DFT results

Formula  Symmetry  System  lab value  Functional  Remark  Effective mass of electrons [mₑ]
Pb2SnTiO6  P4/mmm  -  -  DFT (PBEsol)  doubtful  0.70
TiHf₃O₈  P4/mmm  -  -  DFT (PBE)  doubtful  2.11
AgAlO₂ (silver aluminum oxide)  R3m  -  -  r2SCAN meta-GGA  -  0.35
Y₃GaN₄  P4̄3m  -  -  DFT (PBE)  -  0.26
GeSb₂Se₂Te₂  -  sheet, in-plane εxx = εyy = +0.75%  -  DFT (PBEsol)  -  0.12
Al₂Ga₂InN₅  R3m  -  -  r2SCAN meta-GGA  -  0.21
HfSiO₄ (hafnium orthosilicate)  F4̄3m  -  -  DFT (PBEsol)  -  0.65
In₂B₃N₅  Fmm2  -  -  SCAN  -  0.51
Pb₈S₂Se₃Te₃  Pmm2  -  -  r²SCAN+rVV10  doubtful  0.72
InBAlN₃  P3m1  -  -  r2SCAN meta-GGA  -  0.31
Zn4S3Se  Pm  +1.5% uniaxial strain along [001]  -  mBJ  -  0.25
LiNaS₂  P3m1  (0001)-plane biaxial strain: +1%  -  DFT (PBEsol)  doubtful: the differences between the cells may be largely numerical noise or rounding  0.54
In2AlAs3  I-4m2  -  -  r2SCAN meta-GGA  -  0.06
Cu₃CsS₂  P3̄m1  -  -  PBE+D3+SOC  -  0.49
Al₃InSb₄  Pm  pressurized to 0.5 GPa  -  DFT-LDA  doubtful  0.15
Al₃BN₄  P4̄3m  (001)-plane biaxial strain: +1.2%  -  r2SCAN meta-GGA  -  0.47
MoW₃S₂Se₆  P3m1  (0001)-plane biaxial strain: +1.6%  -  PBE+D3(BJ)  doubtful: the gap is so narrow that the bands may be inverted  0.69
CdS (cadmium(II) sulfide)  P6₃mc  -  CdS (hexagonal, P63mc): electron mass = 0.21 m_e  DFT (PBE)  -  0.12
Al₃BP₄  R3m  -  -  DFT (PBEsol)  -  0.34
AlSc₂InO₆  R3  (0001)-plane biaxial strain: +1.5%  -  DFT (PBEsol)  -  0.44
SnBa₂Si₂O₈  P4bm  -  -  DFT-LDA  -  0.44
Ag₅FCl₄  I4/mmm  -  -  GFN1-xTB (tight binding)  -  1.02
SrBaNBr  R3m  -  -  DFT (PBEsol)  -  0.57
KAuS  Cmcm  -0.8% uniaxial strain along [001]  -  r2SCAN meta-GGA  -  0.47
Al₂Li₂Se₃Te  C2  -  -  DFT (PBE)  -  0.30
Tl₃AsSe₃ (thallium arsenic selenide)  R3m  -  -  revPBE  -  0.34
W₂ZnCdO₈  P2  +1.6% uniaxial strain parallel to [001]  -  DFT (PBE)  -  1.81
SnGe₂N₄  R3m  -  -  GLLB-SC  -  0.16
Li₃Bi (trilithium bismuthide)  P6₃/mmc  -  -  GLLB-SC  -  0.30
BiLi₃O₄  Pmn2₁  -  -  DFT-LDA  -  0.47
Ga₃InSe₃S  P3m1  -  -  r²SCAN+D3(BJ)  -  0.14
Ge₄SSe₃  Pm  -  -  DFT-LDA  -  0.23